DFT results

## B–N glass (70 at.% B and 30 at.% N, mass density 2.633 g cm⁻³)
r2SCAN+rVV10 results
remark: a learned potential made the glass; this method failed its lab check; its conductivities tend to be low
Allen–Feldman thermal conductivity κ_AF at 300 K: 1.77 W/(m K)
heat diffusivity at 300 K: 0.708 mm²/s

## Ge₀.₀₉Se₀.₈₁S₀.₁ glass
r2SCAN+rVV10 results
remark: a learned potential made the glass; this method failed its lab check; its conductivities tend to be low
Allen–Feldman thermal conductivity κ_AF at 300 K: 0.128 W/(m K)
heat diffusivity at 300 K: 0.100 mm²/s

## H-B-C-N glass (27 at.% B, 23 at.% C and 19 at.% N, balance H, mass density 2.721 g cm⁻³)
r2SCAN+rVV10 results
remark: a learned potential made the glass; the glass is under strong stress; this method failed its lab check; its conductivities tend to be low
Allen–Feldman thermal conductivity κ_AF at 300 K: 1.72 W/(m K)
heat diffusivity at 300 K: 0.743 mm²/s

## magnesium silicon oxynitride glass (Si/(Mg+Si) = 0.5, N/(N+O) = 0.4)
r2SCAN+rVV10 results
remark: a learned potential made the glass; this method failed its lab check; its conductivities tend to be low
Allen–Feldman thermal conductivity κ_AF at 300 K: 1.23 W/(m K)
heat diffusivity at 300 K: 0.536 mm²/s

## Ge₀.₃₂Sb₀.₃₃S₀.₃₅ glass
r2SCAN+rVV10 results
remark: a learned potential made the glass; this method failed its lab check; its conductivities tend to be low
Allen–Feldman thermal conductivity κ_AF at 300 K: 0.176 W/(m K)
heat diffusivity at 300 K: 0.123 mm²/s

## Hf₀.₅₃Zr₀.₃₄Ti₀.₁₃O₂ glass
r2SCAN+rVV10 results
remark: a learned potential made the glass; this method failed its lab check; its conductivities tend to be low
Allen–Feldman thermal conductivity κ_AF at 300 K: 0.898 W/(m K)
heat diffusivity at 300 K: 0.353 mm²/s

## Ta₀.₅Bi₀.₃₄Ti₀.₁₆O₂.₀₈ glass
r2SCAN+rVV10 results
remark: a learned potential made the glass; this method failed its lab check; its conductivities tend to be low
Allen–Feldman thermal conductivity κ_AF at 300 K: 0.657 W/(m K)
heat diffusivity at 300 K: 0.292 mm²/s

## Ga₀.₅Si₀.₃W₀.₂O₁.₉₅ glass
r2SCAN+rVV10 results
remark: a learned potential made the glass; this method failed its lab check; its conductivities tend to be low
Allen–Feldman thermal conductivity κ_AF at 300 K: 0.558 W/(m K)
heat diffusivity at 300 K: 0.285 mm²/s

## Si–Te glass (30 at.% Si and 70 at.% Te)
r2SCAN+rVV10 results
remark: a learned potential made the glass; this method failed its lab check; its conductivities tend to be low
Allen–Feldman thermal conductivity κ_AF at 300 K: 0.111 W/(m K)
heat diffusivity at 300 K: 0.105 mm²/s

## amorphous Pb19Al15La15Te51 oxide
r2SCAN+rVV10 results
remark: a learned potential made the glass; this method failed its lab check; its conductivities tend to be low
Allen–Feldman thermal conductivity κ_AF at 300 K: 0.449 W/(m K)
heat diffusivity at 300 K: 0.227 mm²/s

## silicon zirconium oxynitride glass (Zr/(Si+Zr) = 0.19, N/(N+O) = 0.65)
r2SCAN+rVV10 results
remark: a learned potential made the glass; this method failed its lab check; its conductivities tend to be low
Allen–Feldman thermal conductivity κ_AF at 300 K: 1.01 W/(m K)
heat diffusivity at 300 K: 0.500 mm²/s

## silicon aluminum hafnium oxynitride glass (Al/(Si+Al+Hf) = 0.31, Hf/(Si+Al+Hf) = 0.29, N/(N+O) = 0.26)
r2SCAN+rVV10 results
remark: a learned potential made the glass; this method failed its lab check; its conductivities tend to be low
Allen–Feldman thermal conductivity κ_AF at 300 K: 0.777 W/(m K)
heat diffusivity at 300 K: 0.360 mm²/s